Task: estimate the r2SCAN result for Si_Hf near the a-HfO<sub>2</sub>/a-InGaZnO<sub>4</sub> interface (z = 2.5 Å into a-HfO<sub>2</sub> (z = 0 at interface 2), bonding neighbors: 6 O) (remark: one site in one model; one charge is only metastable; the glass itself may hold the carrier; includes a wider rearrangement of the stack; the same calculation in HSE06 missed its lab check).
Answer: thermodynamic transition level ε(+1/0) relative to the valence band maximum of amorphous InGaZnO<sub>4</sub> 0.13 eV

Q: What does PBEsol give for zinc blende GaN co-doped with 8.33% Ca and 4.17% Ta on the cation sites (fully relaxed, single Ga<sub>42</sub>Ca<sub>4</sub>Ta<sub>2</sub>N<sub>48</sub> SQS) (remark: not checked against measurements)?
A: The unit-cell dimension a is 4.573 Å.

Q: What does r2SCAN+rVV10//rev-vdW-DF2 give for atomic carbon adsorbed as a layer on Co/Si-terminated CoSi<sub>2</sub>(110) (1.21 nm² of surface per periodic cell) (remark: not checked against measurements; the surface itself rearranges; lies above a mixture of thinner and denser layers in rev-vdW-DF2)?
A: The E<sub>f</sub> per adsorbate at 4.9 nm⁻² (average, referenced to CH<sub>4</sub>(g) and H<sub>2</sub>(g)) is 2.54 eV.

Q: What does ωB97M-V//ωB97X-D3(BJ) give for gaseous InBr (name: indium monobromide)?
A: The cation relaxation energy (E<sub>relaxed</sub> − E<sub>neutral</sub> geometry) is -0.01 eV and the energy of the relaxed anion relative to the anion at the neutral geometry is -0.12 eV.